Simulation summary

PBEsol gives Ir2ZnS4 in Fd-3m, cubic an enthalpy of formation of -0.56 eV atom⁻¹. r²SCAN gives BaSr2Mg in P4/mmm an enthalpy of formation of 0.00 eV atom⁻¹. GAM gives ordered BeCd0.5Zn0.5O2 in P3m1, trigonal an enthalpy of formation of -1.36 eV atom⁻¹. PBEsol predicts that ordered Al1.5In0.5SiS in C2, monoclinic has an enthalpy of formation of -0.30 eV atom⁻¹. LDA gives Zn2C in P63/mmc an enthalpy of formation of 1.01 eV atom⁻¹. HSE06 gives HfMo2PtS8 in C2/m an enthalpy of formation of -0.69 eV atom⁻¹. RPA@r2SCAN gives HfLa2SrO6 in R3, rhombohedral (remark: doubtful: it includes the strain energy of another functional's geometry) an enthalpy of formation of -3.55 eV atom⁻¹. OFR2 gives InZn2Hf3 in P4/mmm, tetragonal an enthalpy of formation of -0.20 eV atom⁻¹. PET-OMAD-S (machine-learned potential) gives ordered Hf0.25Ti0.75P in Pm-3m, cubic an enthalpy of formation of -1.21 eV atom⁻¹. SevenNet-0 (machine-learned potential) predicts that Y2C3N6 in C2/m has an enthalpy of formation of -0.88 eV atom⁻¹. r²SCAN gives Al3B2As5 in Imm2, orthorhombic an enthalpy of formation of -0.26 eV atom⁻¹. SOGGA predicts that Al2YSc2N5 in R3m, rhombohedral has an enthalpy of formation of -1.59 eV atom⁻¹. mBEEF predicts that ReAgO4 in I-4, tetragonal has an enthalpy of formation of -1.34 eV atom⁻¹. Experimentally, ReAgO4 (I41/a) has a formation enthalpy of -176 kcal/mol (298 K). MACE-MPA-0 (machine-learned potential) gives RbScC2O6 in R-3 an enthalpy of formation of -2.28 eV atom⁻¹. HSE06 predicts that KNa2Au3Sb2 in R-3m has an enthalpy of formation of -0.46 eV atom⁻¹. RPA@r2SCAN gives Mo2Si in I4/mmm, tetragonal an enthalpy of formation of -0.14 eV atom⁻¹.